First-principles data

crystal; system; functional; remark; result
wurtzite GaN with Ca on 6.25% of the cation sites and compensating vacancies on 2.08% of the N sites; stress-free, one quasi-random Ga45Ca3N47 cell, single domain; r2SCAN+rVV10; not checked against measurements; "elastic constant C11 308 GPa; elastic constant C12 120 GPa; elastic constant C13 95 GPa; elastic constant C33 332 GPa; elastic constant C44 82 GPa"
wurtzite-type AlN with Sc substituting 25% of the cations in c-axis-oriented columns; variable-cell relaxation to zero stress, Al36Sc12N48 supercell, single-domain state; r2SCAN; -; "elastic constant C11 331 GPa; elastic constant C12 148 GPa; elastic constant C13 124 GPa; elastic constant C33 263 GPa; elastic constant C44 107 GPa"
polar orthorhombic (Pca21) Hf0.5Zr0.5O2 with Al on 6.25% of the cation sites, Ga on 6.25% of the cation sites and compensating vacancies on 3.12% of the O sites; stress-free, one quasi-random Hf14Zr14Al2Ga2O62 cell, single domain, axis 1 the long one and 3 along the polarization as counted from fluorite; r2SCAN+rVV10; "not checked against measurements; the polar phase is strongly distorted"; "elastic constant C11 312 GPa; elastic constant C22 366 GPa; elastic constant C33 368 GPa; elastic constant C23 128 GPa; elastic constant C13 92 GPa; elastic constant C12 123 GPa"
w-Ga0.75Sc0.25N:La with La at 16.7% of cation sites; 0 GPa, Ga28Sc12La8N48 quasirandom supercell, single configuration, one polar domain; r2SCAN; not checked against measurements; "elastic constant C11 205 GPa; elastic constant C12 120 GPa; elastic constant C13 108 GPa; elastic constant C33 208 GPa; elastic constant C44 55 GPa"